HSE06 hybrid DFT gives AgCuF6 (R-3) (+1.2% biaxial strain in the (11-20) plane) a magnetic moment of 0.00 μB/atom.